TlGaTeS in No. 160
functional: PBEsol+D3(BJ)-ATM
density of states at the Fermi level: 0.241 states/eV per atom

In₅N₄As in No. 44
functional: DFT-r2SCAN
density of states within about 0.2 eV of the Fermi level: 0.089 states/eV per atom